First-principles data

formula; case; method; remark; ligand uptake energy (negative = exothermic) [eV]
amorphous HfO2 with 6.7×10¹⁴ F atoms/cm²; reaction HfI* + F* + SiI4(g) → HfI2* + SiFI3(g) at a top Hf atom (originally bonded to 5 F and 1 O), 1.19 nm² surface cell; r²SCAN+rVV10; "not checked against measurements; a state may be metastable; one patch of a glass that a learned potential made; the surface is metastable, as it has a lower form"; -0.13
beta-ZrF4 (-111); reaction Zr(CH3)2* + F* + Al(CH3)3(g) → Zr(CH3)3* + AlF(CH3)2(g) at a top Zr atom (originally bonded to 6 F), 1.80 nm² surface cell; rev-vdW-DF2//r²SCAN+rVV10; not checked against measurements; 0.57
amorphous Al2O3 with 7.2×10¹⁴ F atoms/cm²; reaction Al* + F* + HI(g) → AlI* + HF(g) at a top Al atom (originally bonded to 2 O and 2 F), 1.11 nm² surface cell; RPBE//r²SCAN+rVV10; "not checked against measurements; one patch of a glass that a learned potential made; the surface is metastable, as it has a lower form"; 0.46
(10-10) surface of fluorinated wurtzite-type ZnO, 11.9 F atoms/nm²; reaction Zn* + F* + CH3OH(g) → Zn(OCH3)* + HF(g) at a top Zn atom (originally bonded to 4 F and 1 O), 1.34 nm² surface cell; rev-vdW-DF2//r²SCAN+rVV10; "not checked against measurements; the surface is metastable, as it has a lower form"; -0.09
beta-ZrF4 (100); reaction Zr(CH3)3* + F* + CH4(g) → Zr(CH3)4* + HF(g) at a top Zr atom (originally bonded to 6 F), 1.54 nm² surface cell; HSE06-D3(BJ)//r²SCAN+rVV10; not checked against measurements; 2.96
LaF3(0001); reaction La* + F* + Al(CH3)3(g) → La(CH3)* + AlF(CH3)2(g) at a top La atom (originally bonded to 9 F), 1.33 nm² cell; rev-vdW-DF2//r²SCAN+rVV10; not checked against measurements; 0.86
amorphous AlF3; reaction AlH* + F* + H2(g) → AlH2* + HF(g) at a top Al atom (originally bonded to 5 F), 1.39 nm² cell; HSE06-D3(BJ)//r²SCAN+rVV10; "not checked against measurements; a state may be metastable; one site of one small amorphous model"; 2.02
clean β-Ga2O3(010); reaction Ga* + CH3OH(g) → Ga(OCH3)* + H* (on O) at a top Ga atom (originally bonded to 3 O), 1.37 nm² surface cell; ωB97M-V//r²SCAN+rVV10; "not checked against measurements; the surface is metastable, as it has a lower form"; -2.86